With transition-state theory on optB88-vdW//r2SCAN+rVV10 (no better than guessing on published processes), we obtain for the initial uptake of bis(ethylcyclopentadienyl)ruthenium after the inhibitor diethyl sulfide (100 Pa; a layer with a one-molecule gap in each cell wherever it stays) on bare Ru(0001) versus amorphous Si3N4 with 4.3 NH2 and 4.3 NH per nm² (10 Pa precursor partial pressure) (remark: r2SCAN+rVV10 missed its lab check on sticking probabilities; first steps on ideal surfaces, not a film's selectivity; one patch of a glass that a learned potential made; the slab has a lower form; this approach missed its lab check on selectivity; uptake on Ru(0001) is rough; uptake on Si3N4 is rough) a log10 of the relative uptake rate on Ru(0001) versus Si3N4 at 150 °C of 19.9, a log10 of the relative uptake rate on Ru(0001) versus Si3N4 at 250 °C of 16.2 and a log10 of the relative uptake rate on Ru(0001) versus Si3N4 at 350 °C of 13.6.